Calculated properties

With r2SCAN, we obtain for Sn substituting for Ti in rutile titanium dioxide a nearest-neighbour Sn–O distance, charge state 0 of 2.02 Å and a magnitude of the Sn displacement from its lattice site for defect charge 0 of 0.00 Å.